{"compound": "dissociation of adsorbed SiHBr into SiBr* and H* on Si-terminated C54 TiSi2(111)", "method": "rev-vdW-DF2", "remark": "not checked against measurements", "reaction energy E_rxn, non-interacting separate adsorbates [eV]": 0.03}
{"compound": "the reaction CH2C(C)C(C)CH2O* + O* → CH2C(C)C(C)CHO* + OH* on Ru(0001)", "method": "RPBE//rev-vdW-DF2", "remark": "not checked against measurements", "reaction energy E_rxn, non-interacting separate adsorbates [eV]": 0.45}
{"compound": "CCH2OH* → CCHOH* + H* on Ir(111)", "method": "rev-vdW-DF2", "remark": "not checked against measurements", "reaction energy E_rxn, non-interacting separate adsorbates [eV]": -0.25}
{"compound": "otherwise H-covered Si(001)-2×1", "system": "reaction Cl* + H* → HCl(g) (recombinative desorption) at neighbouring atoms of two dimers in one row (Si-Cl and Si-H), 2.36 nm² cell", "method": "ωB97M-V//r2SCAN+rVV10", "remark": "not checked against measurements", "reaction energy to the separated products [eV]": 3.51}
{"compound": "amorphous InGaZnO4 with 6.9 OH per nm²", "system": "reaction O-H* + O-Sn(NMe2)3* → (O)2Sn(NMe2)2* + HNMe2 (later ligand exchange; following O-H* + Sn(NMe2)4 → O-Sn(NMe2)3* + HNMe2; the grafted Sn is bonded to two O of the surface), 1.16 nm² cell", "method": "HSE06-D3(BJ)//r2SCAN+rVV10", "remark": "not checked against measurements; one patch of a glass that a learned potential made; other bonds change too", "reaction energy to the separated products [eV]": 2.58, "energy change of reaction up to the adsorbed products [eV]": 0.85, "E_des (product) [eV]": 1.73}
{"compound": "the reaction cyclo[C(CH2CH3)CH2CH2CH2CH2]* → cyclo[C(CH2CH3)CH2CH2CH2CH]* + H* on Al-terminated RuAl(100)", "method": "rev-vdW-DF2", "remark": "not checked against measurements", "reaction energy E_rxn, non-interacting separate adsorbates [eV]": 0.19}
{"compound": "NH3* + Br* → NH2* + HBr* on Mo(110) predosed to 6.2 Br per nm²", "system": "A = 1.12 nm²", "method": "optB88-vdW//rev-vdW-DF2", "remark": "not checked against measurements", "reaction energy E_rxn, non-interacting separate adsorbates [eV]": 1.62}
{"compound": "clean (100) surface of TiN", "system": "reaction MoO2Cl2 → MoO2Cl* + Cl* at a full inhibitor layer of benzotriazole (bound by benzotriazole → C6H4N3* + ½ H2; 5.0 per nm²), supercell area of 1.78 nm²", "method": "r2SCAN+rVV10", "remark": "not checked against measurements", "ΔE_rxn (separated reactants → adsorbed products) [eV]": 0.63}
{"compound": "RhCl(CO)2 + Zn → Rh(CO)2 + ZnCl reaction with all species adsorbed on Rh(111)", "method": "optB88-vdW//rev-vdW-DF2", "remark": "this method puts whole depositions too far uphill", "reaction energy E_rxn, non-interacting separate adsorbates [eV]": 0.01}
{"compound": "surface reaction Mo(NH)Cl2(ads) → MoCl2(ads) + NH(ads) on Mo/N-terminated β-Mo2N(001)", "method": "optB88-vdW//rev-vdW-DF2", "remark": "this method puts whole depositions too far uphill", "reaction energy E_rxn, non-interacting separate adsorbates [eV]": -0.19}
{"compound": "the reaction SiH3CH3* → SiH2CH3* + H* on Si-terminated tetragonal MoSi2(112)", "method": "rev-vdW-DF2", "remark": "not checked against measurements", "reaction energy E_rxn, non-interacting separate adsorbates [eV]": -1.07}
{"compound": "TaCl5(ad) + Al(N(CH3)2)3(ad) → TaCl4(ad) + Al(N(CH3)2)3Cl(ad) on Al3Ta(110) (Al-terminated)", "method": "RPBE//rev-vdW-DF2", "remark": "this method puts whole depositions too far uphill; the program warned about an electronic state", "reaction energy E_rxn, non-interacting separate adsorbates [eV]": -0.43}
{"compound": "α-cristobalite SiO2(101) with single silanols (one OH per surface Si) at 4.9 per nm²", "system": "reaction O-Co(C5H5)* + H2O → O-Co(OH)* + CpH (co-reactant's ligand exchange; following O-H* + CoCp2 → O-Co(C5H5)* + CpH; the grafted Co is bonded to one O and one OH of the surface), surface supercell of 1.63 nm²", "method": "rev-vdW-DF2//r2SCAN+rVV10", "remark": "not checked against measurements; the reference surface isn't in its lowest form; the reference surface relaxed to a lower form", "energy of the separated products relative to the separated reactants [eV]": 0.82, "E(separated products, best site found) − E(separated reactants) [eV]": 0.61, "energy of the adsorbed products relative to the separated reactants, before desorption [eV]": -0.06, "E_des (product) [eV]": 0.88}
{"compound": "bare Cu(111)", "system": "reaction [C6H8]H* + RuO4 → [C6H8]ORuO2(OH)* at a full inhibitor layer of 1-hexyne (bound by BuCCH → C6H9* + ½ H2; 6.1 per nm²), 1.48 nm² cell", "method": "rev-vdW-DF2//r2SCAN+rVV10", "remark": "not checked against measurements", "ΔE_rxn (separated reactants → adsorbed products) [eV]": -1.04}
{"compound": "H/GaN(0001)", "system": "reaction Ga(CH3)3(g) + H* → Ga(CH3)2* + CH4(g) (exchange with a surface group; the molecule's C atom bonds to the surface group's H atom, and the rest of the molecule stays on the surface) at a surface Ga atom, θ_H = 0.75 ML, cell area 1.05 nm²", "method": "r2SCAN+rVV10", "remark": "not checked against measurements; other bonds change too; the product isn't quite the equation's", "energy of the separated products relative to the separated reactants [eV]": 0.22, "energy of the adsorbed products relative to the separated reactants, before desorption [eV]": 0.09, "E_des (product) [eV]": 0.14}
{"compound": "β-phase Si3N4 (0001) facet with areal densities [Si-H] = 6.0 nm⁻² and [NH] = 6.0 nm⁻²", "system": "reaction BuSH → SBu* + H* (by S-H scission, opening one of the surface's Si-N bonds; BuSH = butanethiol), supercell area of 1.50 nm²", "method": "ωB97M-V//r2SCAN+rVV10", "remark": "not checked against measurements", "ΔE_rxn (separated reactants → adsorbed products) [eV]": 0.49}